First-principles data

r²SCAN+rVV10 run on self-standing TiO2(001) film of 2 cationic layers derived from the bulk brookite structure, indexed with a = 9.2 Å, b = 5.4 Å, c = 5.1 Å, no adsorbates (remark: not checked against measurements; the film left that phase as it relaxed, and what it became depends on the search) finished: distance between cation planes 1 and 2, counting inward from the surface (average of top and bottom faces) = 3.146 Å
rev-vdW-DF2 on r²SCAN+rVV10 geometries run on vitreous Si3N4, reaction Si-N + HF → Si-F + H-N of one molecule with one Si-N bond, average of 3 typical bonds (remark: the same calculation in r2SCAN+rVV10 missed its lab check on reaction energies; a learned potential made the glass; many such bonds gave no path; at some sites the attacked bond doesn't fully break) finished: Δ_rE relative to the infinitely separated molecule and glass, negative if exoergic = 0.17 eV